| Compound | Space group | System | Theory | Remark | Electron affinity [eV] | measured |
|---|---|---|---|---|---|---|
| chalcopyrite silver gallium disulfide | - | (110) facet, slab thickness = 10.2 Å | PW91 | - | 4.45 | - |
| ScInN2 | R-3m | (11-20) facet, slab thickness = 6.6 Å | DFT-PBE | - | 4.01 | - |
| HgTe | F-43m | (110) surface, 11.5 Å film | DFT-PBEsol | - | 4.42 | HgTe (F-43m): electron affinity = 5.5 eV |
| HgZnSe2 | P6_3mc | (10-10) facet, slab thickness = 3.7 Å | DFT-PBE | - | 4.36 | - |
| w-indium mononitride | - | (11-20) facet, slab thickness = 7.1 Å | DFT-PBE | - | 4.78 | InN (P63mc): electron affinity = 5.8 eV |
| wurtzite InSb | P63mc | (10-10) surface, 8.1 Å film | DFT-PBE | - | 3.88 | InSb (zincblende, F-43m): electron affinity = 4.59 eV (298 K) |
| 2H-SnS2 | P-3m1 | sheet, 4 layers | PBE+D3(BJ) | - | 5.20 | SnS2 (P-3m1): electron affinity = 4.16 eV (single crystal, 300 K, slight surface contamination, possible band bending, XPS and IPES) |
| zinc-blende aluminium antimonide | - | (110) facet, slab thickness = 19.8 Å | PW91 | - | 4.12 | electron affinity = 3.6 eV (single crystal, (110) face, 300 K) |
| MoSSe | - | two-dimensional crystal | DFT-PBEsol | doubtful | 4.37 | - |
| MoSTe | Cm | two-dimensional crystal, 2 layers thick | DFT (LDA) | - | 4.27 | - |
| Sn3SiS8 | C2/m | two-dimensional crystal, 1-layer | PBE+D3(BJ) | - | 5.35 | - |
| tetradymite-type Sb2SeTe2 | R-3m | two-dimensional crystal, 3 layers thick | r²SCAN+D4 | - | 4.32 | - |
| InSb3Te6 | - | two-dimensional crystal | PBE+D3 | doubtful | 4.55 | - |
| Ga2AlPAs2 | P3m1 | (11-20) facet, slab thickness = 6.0 Å | DFT-PBE | - | 4.84 | - |
| InGa2P2As | Imm2 | (100) facet, slab thickness = 4.0 Å | DFT-PBEsol | - | 3.67 | - |
| MgLiP | P-62m | (10-10) surface, 5.7 Å film | DFT-PBEsol | - | 3.64 | - |